When a thin film exposing the (100) face of Ce-Pd-Cd compound Ce₂Pd₂Cd (about 12 Å thick, with lanthanum in place of the outermost cerium) is calculated with BEEF-vdW, the net magnetization is 0.21 μB/atom.

When Au2Al (Fmmm) is calculated with MACE-MPA-0 (machine-learned potential), the atomic volume is 16.9 A^3/atom.

We ran TM on In-site Tl (Tl(In)) in Mg-In-Sn compound Mg₆InSn (P4/mmm) (on 1 of 8 sublattice sites) (remark: doubtful: it includes the strain energy of another functional's geometry) and found that its substitutional energy is 0.21 eV.

We ran SOGGA on ordered Ta₁.₇₅Nb₀.₂₅C (P3m1) and found that its theoretical gap between the highest occupied and lowest unoccupied levels is 0.000 eV.

We ran HSE06+D3(BJ) on the hafnium telluride Hf₃Te₂ (I4/mmm) and found that its density of electronic states g(E) within roughly 0.4 eV on either side of the Fermi level is 0.377 states/eV per atom.

We ran PBEsol+DMFT on Hf₄Pd₄Te₁₅Cl (P3m1) and found that its maximum PM-phase persistent d-shell moment is 0.047 μB and its highest instantaneous on-site magnetic moment of the d electrons is 0.849 μB.

When the (100) surface of vanadium nitride V₈N (P4₂/mnm) (thickness t = 12.9 Å) is calculated with HISS, the density of electronic states g(E) within roughly 0.2 eV on either side of the Fermi level is 0.664 states/eV per atom.

We ran MS-B86bl on CsHgFCl₂ (P2₁/m) and found that its CBM effective mass is 0.64 m0.